We ran r2SCAN+U+rVV10 on KCuMnCl6 (C2) and found that its E_hull is 45 meV atom⁻¹ and its density ρ is 2.65 g/cm3.
We ran r2SCAN+rVV10 on Nb3SI4Cl3 (P3m1) and found that its EFG tensor eigenvalue Vzz for Nb is -9.79 ×10²¹ V/m², its EFG asymmetry parameter η at the Nb site is 0.04, its modulus of the niobium nuclear quadrupole coupling e²Qq/h is 75.7 MHz, its frequency of the uppermost Nb NQR line is 12.6 MHz, its EFG tensor eigenvalue Vzz for S is -2.82 ×10²¹ V/m² and its EFG asymmetry parameter η at the S site is 0.00.
We ran r2SCAN+rVV10 on UMnCsS3 (Cmcm) and found that its net spin moment is 0.33 Bohr magnetons per atom.
We ran r²SCAN on HfYLa2N4 (P2/m) and found that its bulk modulus is 171 GPa.
When In2PdIrMg4 (P-6m2) is calculated with r²SCAN, the average Mg Bader charge is 1.50 e, the average Ir Bader charge is -3.24 e, the average Pd Bader charge is -2.40 e and the average In Bader charge is -0.18 e.
When IrCeGe (Pnma) is calculated with r²SCAN, the ρλ along the worst axis is 24.0 ×10⁻¹⁶ Ω m² and the current spin polarization is -57 %.
When Pd4YLaGe2 (P-6m2) is calculated with r²SCAN, the unscreened free-carrier plasma energy ħω_p is 5.16 eV, the minimum unscreened ħω_p over polarizations is 3.53 eV, the lowest plasmon frequency is 13.01 eV, the quasi-static Q_LSPR (−ε1/ε2) at 633 nm is 0.06, the solar absorptance of an opaque sample is 43 % and the VLT (10 nm film) is 51 %.
We ran r²SCAN on Ga4Rh3NiLa2 (P-4m2) and found that its nickel site moment is 0.19 μ_B.
We ran r²SCAN on K3YbP2O8 (C2/m) and found that its number of electrons in occupied 3p states per P atom is 1.1, its barycentre of the filled part of the P 3p band referenced to the valence band edge Ev is -4.94 eV, its number of electrons in occupied 2p states per O atom is 5.1 and its barycentre of the filled part of the O 2p band referenced to the valence band edge Ev is -2.63 eV.
We ran r²SCAN on Na5P3O10 (C2/c) and found that its first-order pressure coefficient of the electronic gap is 87.7 meV/GPa, its calculated bandgap volume deformation potential αV is -4.29 eV, its calculated volume deformation potential of the minimum direct band gap is -4.35 eV and its bulk modulus is 48.9 GPa.
When Mg2CaCs3Br9 (P-3m1) is calculated with r2SCAN+rVV10, the electron effective mass for density of states calculations is 0.34 m₀, the conduction band effective density of states Nc at 300 K is 5.1e+18 cm^-3, the energy offset of the second conduction band from the first is 1.13 eV, the hole effective mass mh* is 1.6 m₀, the hole density-of-states effective mass is 6.2 m₀ and the hole effective density of states (Nv) at 300 K is 3.9e+20 cm^-3.
We ran r2SCAN+rVV10 shifted to the HSE06 gap on CuRb2Cl7 (I4/mmm) and found that its n⊥c (λ = 589 nm) is 3.20 and its n (E ∥ c, λ = 589 nm) is 2.52.